Calculations on RuSn2 in I4/mcm with PBEsol+DMFT yield a largest lasting moment of a d shell in the paramagnet of 0.119 μB, a largest instantaneous moment of a d shell of 1.454 μB and a mass enhancement of the quasiparticles of 1.136.